Calculated properties

- amorphous InZnO_x (In/Zn = 1/1), metal with a share of the trapped electrons at interstitial H (charge -1; with two electrons trapped on metals): HSE06 ΔSCF on r²SCAN geometries (remark: not checked against measurements; a learned potential made the glass; most sites may ionize in a larger cell; some sites aren't minima in HSE06; most sites include a lasting rearrangement of the glass; most sites are probably less stable than at charge +1) In 3d XPS BE shift variability between sites where the probed atom is In (1 SD, n = 38) 0.31 eV